| formula | system | method | remark | result |
|---|---|---|---|---|
| Si0.5Ge0.5(100)-(2×1), with one F on each dimer atom | etch step (*Si)2GeF2 + F2(g) → (*Si)GeF3 + *SiF (F2 breaking the Ge-Si back bond; once the site has reacted with 1 F2), at a site where one Ge atom starts bonded to F at 1.72, F at 1.77, Si at 2.39, Si at 2.40 Å, 1.22 nm² cell | r²SCAN+rVV10 | one random arrangement of the alloy | bond distance of the new Ge–F bond in the final state 1.76 Å; bond distance of the new Si–F bond in the final state 1.65 Å |
| Si(100)(2×1)-F, one F atop each dimer atom | etch step (*Si)2GeF2 + HF(g) → (*Si)GeF3 + *SiH (HF breaking the Ge-Si back bond; once the site has reacted with 1 F2; Ge in place of the reacting Si atom), in-plane supercell area: 1.18 nm2 | r²SCAN+rVV10 | - | bond distance of the new Ge–F bond in the final state 1.70 Å; bond distance of the new Si–H bond in the final state 1.49 Å |
| dimerized Ge(100)-(2×1) with one terminal Ge-H bond per dimer atom | etch step (*Ge)2(*GeH)GeF + HF(g) + H2O(g) → (*Ge)(*GeH)GeF2 + *GeH + H2O(g) (HF breaking the Ge-Ge back bond, with H2O as the proton's relay), lateral cell size: 1.28 nm² | r²SCAN+rVV10 | - | bond length d_Ge–F in the product for the bond formed in the reaction 1.75 Å; bond length d_Ge–H in the product for the bond formed in the reaction 1.54 Å |